DFT results

Task: estimate the r²SCAN result for hexagonal Mo (space group P6/mmm) (remark: without LO-TO splitting).
Answer: highest-frequency Γ mode without LO–TO splitting 190 cm-1

Q: What does PBEsol give for Cs2HgFBr3 (space group Immm) (remark: without LO-TO splitting)?
A: The highest-frequency Γ mode without LO–TO splitting is 220 cm-1.

Task: estimate the HSE06 result for orthorhombic Nb2Ni intermetallic (space group Fmmm) (remark: without LO-TO splitting).
Answer: highest-frequency Γ mode without LO–TO splitting 230 cm-1

Task: estimate the PBEsol result for IrBiSe (space group P213) (remark: without LO-TO splitting).
Answer: highest-frequency Γ mode without LO–TO splitting 216 cm-1

Task: estimate the r²SCAN result for rhombohedral ordered Hg0.8Mg0.2S (space group R-3m) (remark: without LO-TO splitting).
Answer: highest-frequency Γ mode without LO–TO splitting 265 cm-1

Task: estimate the PBEsol result for cubic MgCaAuAg intermetallic (space group F-43m) (remark: without LO-TO splitting).
Answer: highest-frequency Γ mode without LO–TO splitting 228 cm-1

Task: estimate the PBEsol result for monoclinic Zr2CoNi intermetallic (space group P21/m) (+0.5% (001) biaxial strain) (remark: without LO-TO splitting).
Answer: highest-frequency Γ mode without LO–TO splitting 221 cm-1

Task: estimate the rigid-ion Morse (force field) result for SrZnO2 (space group P3121) (remark: without LO-TO splitting).
Answer: highest-frequency Γ mode without LO–TO splitting 718 cm-1

Q: What does vdW-DF2 give for orthorhombic TaMoCo2 intermetallic (space group Cmmm) (remark: without LO-TO splitting)?
A: The highest-frequency Γ mode without LO–TO splitting is 234 cm-1.

Task: estimate the PBEsol result for La2AgIn3 (space group P3m1) (at 3 GPa) (remark: without LO-TO splitting).
Answer: highest-frequency Γ mode without LO–TO splitting 168 cm-1

Q: What does PBEsol give for HgZn2S3 (space group C2) (remark: without LO-TO splitting)?
A: The highest-frequency Γ mode without LO–TO splitting is 352 cm-1.

Task: estimate the PBEsol result for tetragonal CsRbH2Br4 (space group I422) (at the lattice parameters of CsRbH2Cl4) (remark: without LO-TO splitting).
Answer: highest-frequency Γ mode without LO–TO splitting 1099 cm-1

Task: estimate the PET-MAD-S 1.6 (machine-learned potential) result for trigonal SiGe4C (space group P3m1) ([1-100] axis strained uniaxially by +0.75%) (remark: without LO-TO splitting).
Answer: highest-frequency Γ mode without LO–TO splitting 639 cm-1

Q: What does PBEsol give for orthorhombic La4NiGa3 intermetallic (space group Pmm2) (remark: without LO-TO splitting)?
A: The highest-frequency Γ mode without LO–TO splitting is 210 cm-1.

Task: estimate the HSE06 result for rhombohedral calcium nickel arsenide Ca2Ni3As (space group R-3m) (remark: without LO-TO splitting).
Answer: highest-frequency Γ mode without LO–TO splitting 239 cm-1

Q: What does LDA give for rhombohedral silver platinum fluoride Ag2PtF6 (space group R-3) (remark: doubtful: it relaxed to a cell whose proportions differ from the given one's by over 8%; without LO-TO splitting)?
A: The highest-frequency Γ mode without LO–TO splitting is 574 cm-1.

Q: What does EAM (force field) give for TiAu5 (space group Cmmm) (at 5 GPa) (remark: without LO-TO splitting)?
A: The highest-frequency Γ mode without LO–TO splitting is 206 cm-1.

Q: What does LDA give for tetragonal Tl2PBi (space group I-42d) (remark: without LO-TO splitting)?
A: The highest-frequency Γ mode without LO–TO splitting is 277 cm-1.

Task: estimate the MACE-MPA-0 (machine-learned potential) result for RhCuTe4 (space group P2/m) (at 8 GPa) (remark: without LO-TO splitting).
Answer: highest-frequency Γ mode without LO–TO splitting 199 cm-1

Q: What does PET-OMat-S (machine-learned potential) give for MgHgZn2S4 (space group R3m) (remark: without LO-TO splitting)?
A: The highest-frequency Γ mode without LO–TO splitting is 362 cm-1.

Task: estimate the LDA result for H2Sb2ZrO6 (space group P-3m1) (remark: doubtful: it relaxed to a cell whose proportions differ from the given one's by over 8%; without LO-TO splitting).
Answer: highest-frequency Γ mode without LO–TO splitting 2003 cm-1

Q: What does PBEsol give for tetragonal barium titanium copper nitride Ba2TiCuN (space group P4/mmm) (remark: without LO-TO splitting)?
A: The highest-frequency Γ mode without LO–TO splitting is 378 cm-1.

Q: What does PET-OMat-S (machine-learned potential) give for orthorhombic barium silver indium germanide BaAgIn2Ge (space group Imm2) (remark: without LO-TO splitting)?
A: The highest-frequency Γ mode without LO–TO splitting is 158 cm-1.

Task: estimate the rVV10 result for trigonal W3MoS2Se6 (space group P3m1) (remark: without LO-TO splitting).
Answer: highest-frequency Γ mode without LO–TO splitting 397 cm-1